According to r²SCAN, the (312) surface of In4GaN5 in I-4 has a specific surface energy of 1.6 J/m2. According to r2SCAN+rVV10, a (11-4)-oriented surface of Bi2In2RbCs5As2 in C2 has a specific surface energy of 0.3 J/m2. According to r2SCAN+rVV10, a (010)-oriented surface of K3TeSe2Cl in Amm2 has a specific surface energy of 0.3 J/m2. At the r²SCAN level, a (112)-oriented surface of Y4Si3H4Br4F10 in P-1 (remark: may be polar) shows a specific surface energy of 0.4 J/m2. At the GGA-PBEsol level, a (10-10)-oriented surface of NiAs-type scandium monotelluride in P63/mmc shows a specific surface energy of 0.7 J/m2. According to r²SCAN, a (001)-oriented surface of Nb3CsSe3 in P21/m has a specific surface energy of 0.1 J/m2. At the r²SCAN level, a (112)-oriented surface of Mn2ReB in Cmcm shows a specific surface energy of 2.7 J/m2. According to r²SCAN, a (101)-oriented surface of Ac2Ge2O7 in P21/c has a specific surface energy of 0.9 J/m2. At the r²SCAN level, a (021)-oriented surface of IrRhZr2GeTe in Pmm2 (remark: may be polar) shows a specific surface energy of 1.7 J/m2. According to GGA-PBEsol, the (100) surface of CaGa3AlThN6 in P1 (remark: may be polar) has a specific surface energy of 1.5 J/m2. At the r²SCAN level, a (310)-oriented surface of spinel manganese thiochromite (remark: may be polar) shows a specific surface energy of 0.9 J/m2. At the r²SCAN level, a (01-13)-oriented surface of SnMg6O3 in P-3m1 shows a specific surface energy of 0.6 J/m2. According to GGA-PBEsol, a (112)-oriented surface of AlCu3 in I4/mmm has a specific surface energy of 1.6 J/m2. According to r²SCAN, a (103)-oriented surface of Ni2ThSi2 in I4/mmm (no spin) has a specific surface energy of 1.5 J/m2. According to r²SCAN, the (111) surface of Fe5Te4 in P4mm has a specific surface energy of 0.5 J/m2. At the r²SCAN level, a (111)-oriented surface of RuMoB4 in Pmmn shows a specific surface energy of 3.0 J/m2. At the r²SCAN level, a (101)-oriented surface of Sn3Ge in P-4m2 shows a specific surface energy of 0.7 J/m2. According to r²SCAN, the (112) surface of La2TiIr4Si3 in P-4m2 has a specific surface energy of 1.6 J/m2. According to r²SCAN, a (112)-oriented surface of TaTiB2 in I41md has a specific surface energy of 3.1 J/m2. According to r2SCAN+rVV10, the (001) surface of GaTeCl in Pbca has a specific surface energy of 0.1 J/m2. At the r²SCAN level, a (10-11)-oriented surface of YGeAsO6 in P-31c shows a specific surface energy of 1.4 J/m2. At the r²SCAN level, the (101) surface of Nb2RhB2 in P4/mnc shows a specific surface energy of 2.6 J/m2. According to r²SCAN, the (01-12) surface of LuInO3 in R-3 has a specific surface energy of 1.3 J/m2. At the r²SCAN level, the (10-10) surface of SiO2 in R32 shows a specific surface energy of 1.2 J/m2. Experimentally, SiO2 (quartz, P3121) has a surface energy of 1 J/m² (single crystal, (10-10) face).